According to r²SCAN, self-trapped holes (a peroxide at charge +2) in amorphous InGaZnO4 (charge +2, as a peroxide ion, with O bonded to Zn at 2.03 Å, Zn at 2.28 Å, In at 2.65 Å, and O bonded to Ga at 2.08 Å, Zn at 2.10 Å, In at 2.21 Å) (remark: a learned potential made the glass; the holes would rather be in the valence band) has an internuclear separation of the bonded O–O pair of 1.491 angstrom, a highest harmonic vibrational frequency of the defect atoms (host fixed) of 849 cm-1 and an average partial charge of that oxygen from Bader analysis of -0.71 e.